OH-terminated monoclinic HfO2(001) (7.6 bridging OH nm⁻²), band of the O-H stretch of hydrogen-bonded OH bonded to two Hf (the higher in wavenumber of 2 such; one mode per cell) at the reacting site after the step O-H* + MoO2Cl2 → O-MoO2Cl* + HCl, lateral cell size 1.1 nm² by rev-vdW-DF2 (remark: not checked against measurements; the product may have lower forms) → IR intensity per cell with the field normal to the surface 1.8 km/mol
w-AlN, Be-Mg pair (Be_Al–Mg_Al), charge 0, spin 1, about C1 symmetry, nucleus: Mg with 4 N at 1.99 to 2.21 Å, part of the defect, 3.8 Å from the atom with the most spin by PBEsol on HSE06 geometries (remark: the isotropic part lacks core polarization) → A_iso(²⁵Mg) 2.10 MHz, axial component b of the ²⁵Mg hyperfine tensor (A∥ = A_iso + 2b) -0.88 MHz
amorphous InZnO_x (In/Zn = 5/1), O atom (bonded to 3 In; 3.00 Å from the defect) at an O vacancy (charge +2; the missing O was bonded to 4 In; nearest metals In at 2.4 Å, In at 2.4 Å, In at 2.6 Å, In at 2.7 Å and In at 3.6 Å) by DFT (r2SCAN) (remark: not checked against measurements; a learned potential made the glass; without the cell's charged background, about 0.2 eV higher per unit of positive charge; with the core hole its sign may differ) → ΔEB(O 1s, initial state) with respect to the pristine-film O average -0.24 eV, initial-state oxygen 1s core-electron binding energy minus that of the same atom without the defect 0.16 eV
Si (Fd-3m), Mo on Si's site at the 90° Shockley partial, Burgers vector 1/6⟨112⟩, line along ⟨110⟩, glide plane (111), core structure: glide set, with the double-period reconstruction, one defect per 15.4 Å of line by HSE06 on r²SCAN geometries (remark: the same calculation in r2SCAN missed its lab check) → Eb to the dislocation (Eb > 0 attractive), EF − E_VBM = 0.09 eV 0.68 eV, Eb to the dislocation (Eb > 0 attractive), EF − E_VBM = 0.97 eV 1.21 eV
gaseous AsS2, name: arsenic disulfide by binary-encounter-Bethe (BEB) theory on Hartree-Fock orbitals with an ωB97M-V threshold (remark: not checked against measurements; its ionization threshold is unsure) → total ionisation cross section σ_ion for 10 eV electrons 0.119 Å², total ionisation cross section σ_ion for 12 eV electrons 0.937 Å²
α-cristobalite SiO2(101) with 4.9 Cl per nm², etch step (*O)SiCl3 + HCl(g) → *OH + SiCl4(g) (HCl breaking the last Si-O back bond; once the site has reacted with 2 HCl), 1.63 nm² cell by r²SCAN+rVV10 → top of the slab's occupied states relative to vacuum at the end of the step, with any evolved gas removed -8.52 eV, slab LUMO energy vs. vacuum after reaction, with any gas-phase product removed -1.81 eV, outward dipole difference per cell, μ_final − μ_initial, between the surfaces after and before the step, with any gaseous product desorbed -0.10 e Å
gas-phase oxidative addition of CH3OH to MoBr4 to form MoH(CH3O)Br4 by r²SCAN-D4//ωB97X-D3(BJ) (remark: the same calculation in ωB97M-V missed its lab check on activation energies; spin-contaminated) → activation enthalpy at 298 K relative to the separated reactants on the singlet surface 151.4 kJ mol⁻¹
amorphous In-Ga-Zn-O (In:Ga:Zn = 3:1:1), Zn atom (bonded to 5 O; to 4 O without the defect; 3.76 Å from the defect) at an O vacancy holding one H (charge -1; as H on metal; the missing O was bonded to 2 In and 2 Zn; nearest metals Zn at 1.8 Å, Zn at 1.9 Å, In at 2.1 Å, In at 2.6 Å and Zn at 3.7 Å) by LAK on r²SCAN geometries (remark: such values missed their lab check; a learned potential made the glass; it may ionize in a larger cell; metals trap two of the electrons, and in HSE06 such forms are almost never as stable as charge +1; the sign means little, as η is near 1) → ⁶⁷Zn quadrupole coupling constant (C_Q) 17.6 MHz
solid V(C8H7F3NO2)3 (C8H7F3NO2 has SMILES Cc1nc(C=C([O-])C(F)(F)F)oc1C), molecular crystal, sp. gr. P21/c, Z(primitive) = 4 by r²SCAN+rVV10//rev-vdW-DF2 (remark: the same calculation in rev-vdW-DF2 missed its lab check on differences between like compounds) → static sublimation energy without vibrational contributions 188.8 kJ mol⁻¹, heat of sublimation at 298 K (approximated as static energy − 2RT) 183.9 kJ mol⁻¹
bare Al(111), ordered monolayer of the alcohol C4H10O (R-OH → RO* + ½ H2, R = butyl), 4.15 molecules per nm², 2 per cell by r²SCAN+rVV10 on rev-vdW-DF2 geometries (remark: this kind of calculation missed its lab check; such changes were mostly too negative; a thicker slab binds a little more weakly) → ΔΦ -1.94 eV
reaction TaHCp2* → TaCp2* + H* on N-terminated ε-TaN(10-11) by harmonic transition-state theory on RPBE//rev-vdW-DF2 → log₁₀(k_−1/s⁻¹), reverse step, per site with θ = 1 for each reacting adsorbate, T = 300 °C 5.8
SiHCl2–H bond-breaking step SiH2Cl2* → SiHCl2* + H* on Si-terminated NiSi2(111) with 1.7 PF3 nm⁻² preadsorbed, simulation cell of 1.15 nm² in the surface plane by rev-vdW-DF2 (remark: this method missed its lab check on clean surfaces' barriers; an adsorbed state may be short-lived) → reaction barrier measured from the adsorbed reactant 0.47 eV, reverse barrier height, Eb,rev, from products at infinite separation on the surface 1.36 eV
initially bare CoSi2(111), ending in a Si-Co-Si trilayer, after adsorbing 16.4 N per nm², reaction NH3(g) → N(surface) + 3/2 H2(g), 1.10 nm² cell by r²SCAN+rVV10 (remark: not checked against measurements; a rebuilt layer, which a real surface needn't reach; r2SCAN+rVV10's magnetism here may be an artefact) → mean ΔE_rxn from zero up to this coverage -0.39 eV
c-BN, B-site Mn, charge +1, spin 1/2, about D2d symmetry, nucleus: B with 4 N at 1.54 to 1.57 Å, 2.62 Å from the atom with the most spin, mean of 8 alike by r²SCAN on HSE06 geometries → boron-11 quadrupole coupling constant (QCC) -0.38 MHz, spin density integrated over the atom's Voronoi cell 0.003 electrons
solid C4N4S4Si (SMILES S=C=N[Si](N=C=S)(N=C=S)N=C=S), molecular crystal, sp. gr. I41/a, Z(primitive) = 8 by rev-vdW-DF2 (remark: this method missed its lab check on differences between like compounds) → zero-point energy change on sublimation -3.0 kJ mol⁻¹
SrO (Fm-3m), cleavage on the (211) plane, cut between atomic planes 1.05 Å apart, with Sr and O outermost on both sides by r²SCAN+rVV10 on r²SCAN geometries (remark: not checked against measurements) → unrelaxed work of separation (both surfaces combined) 5.33 J m⁻², σ_max of the rigid traction–separation curve (estimated at the r²SCAN peak position) 23.9 GPa